TiAl2 (Cmmm), Mn substituting for Al (site 1 of 3), 1 in 24; r2SCAN meta-GGA; a 3.920 Å; lattice constant b 12.06 Å; c 3.979 Å; average bond length at the dopant site (12 nearest neighbors) 2.778 Å; per-atom volume change ΔV/V0 -0.269 %
tetragonal Al4Mn5Ta (P4/mmm, tetragonal); r2SCAN meta-GGA; a 3.056 Å; c 14.44 Å
α-Al2O3 (R-3c); HSE06 hybrid DFT; a 4.754 Å; c 12.98 Å [experiment: a = 4.76, c = 12.991 Å (hexagonal, single crystal)]
monoclinic In2Ir3Zr2 (Cm, monoclinic); r2SCAN meta-GGA; a 7.901 Å; lattice constant b 4.565 Å; c 7.802 Å; mass density 12.39 g/cc; average nearest-neighbor distance ⟨dNN⟩ 2.745 Å; Zr–neighbour distance averaged over the 11 closest atoms 2.975 Å